Nb diffusion along the Σ3 (112)[1-10] symmetric tilt grain boundary in bcc Mo / DFT-r2SCAN (remark: this method missed its lab check) / segregation energy relative to the most stable site in bulk Mo (negative = favourable) 0.04 eV